Calculated properties

SbFeO3 (R3m), +1.5% uniaxial strain along [0001], other dimensions held by GGA-PBE -> total magnetic moment per atom 0.00 Bohr magnetons per atom
Hf2WVO8 (Cmmm), +1% biaxial strain in the (100) plane by LDA -> total magnetic moment per atom 0.24 Bohr magnetons per atom